First-principles data

| crystal | symmetry | system | method | remark | substitution energy E_sub [eV] |
|---|---|---|---|---|---|
| Ti₂CuSn | P4/mmm | point defect Au_Cu, 1 out of 8 | HSE | - | -0.56 |
| HfPdNiAl | P6₃mc | point defect Au_Ni, 1 out of 8 | MS-B86bl | doubtful: it includes the strain energy of another functional's geometry | -0.18 |
| Pb₃Hf₂SnO₉ | P3m1 | point defect Au_Pb (site 3 of 3), 1 out of 9 | HSE | - | 4.36 |
| SrAu₂Ag₂ | I4/mmm | point defect Cu_Ag, 1 out of 10 | r²SCAN+SOC | - | 0.32 |
| MoCo₃Si₄ | R3 | point defect Ga_Si (next to 6 Co, 1 Mo and 6 Si), 1 out of 16 | r²SCAN+SOC | doubtful: it includes the strain energy of another functional's geometry | 0.59 |
| CaIrNiP₂ | I4̄m2 | point defect C_P, 1 out of 10 | PET-OMAD-S (machine-learned potential) | - | 2.26 |
| LaPdGa5 | P4/mmm | Sr substituting for La, 1 in 4 | SOGGA | doubtful: it includes the strain energy of another functional's geometry | 1.15 |
| Ir3Sn7 | Im-3m | Pt substituting for Ir, 1 in 12 | HSE | - | 0.44 |
| MgAu₆ | P4/mmm | point defect In_Au (8-fold site), 1 out of 24 | HSE | - | -0.74 |
| rhombohedral Al₄C₃ | - | point defect Cl_C (6-fold site), 1 out of 21 | r²SCAN | - | 3.95 |
| TaMoRu₃Pt₃ | P6̄m2 | point defect Fe_Ru, 1 out of 9 | MACE-MPA-0 (machine-learned potential) | - | 0.27 |
| Mg5Zn | R32 | Hg substituting for Zn, 1 in 8 | PET-OMAD-S (machine-learned potential) | - | -0.65 |
| Y2AuAg3 | P4mm | Sr substituting for Y (next to 6 Ag and 4 Au), 1 in 8 | HSE | - | 1.10 |
| Ag₄InBi | F4̄3m | point defect Al_In, 1 out of 4 | PET-OMat-S (machine-learned potential) | - | 0.59 |
| NbNi₃Se₄ | P4̄3m | point defect Pt_Ni, 1 out of 12 | TM | doubtful: it includes the strain energy of another functional's geometry | 0.39 |
| FeB | Cmcm | Be substituting for Fe, 1 in 12 | r²SCAN | - | 1.02 |
| Mg2ScZrAu2Ag2 | P-4m2 | Ta substituting for Zr, 1 in 4 | r²SCAN+rVV10 | doubtful: it includes the strain energy of another functional's geometry | 1.66 |
| CsHS₂O₇ | P1̄ | point defect N_O (site 7 of 7), 1 out of 28 | r²SCAN | - | 3.90 |
| NaHgPbSb | F4̄3m | point defect Se_Sb, 1 out of 8 | r²SCAN | - | -0.60 |
| HfZrMoRh | F-43m | Ni substituting for Rh, 1 in 8 | HSE | - | 1.44 |
| Pd₂B | Pnnm | point defect N_B, 1 out of 8 | GGA-PBEsol | - | 2.22 |
| MgBiO₃ | R3 | point defect Sc_Mg (site 2 of 2), 1 out of 8 | HSE | - | -2.33 |
| Ti₄NbAl₅ | Cm | point defect Pb_Al (next to 6 Al, 2 Nb and 4 Ti), 1 out of 15 | HSE | - | 1.36 |
| MgAg₂SnS₄ | P4̄2m | point defect Pb_Ag, 1 out of 8 | GGA-PBEsol | - | 0.47 |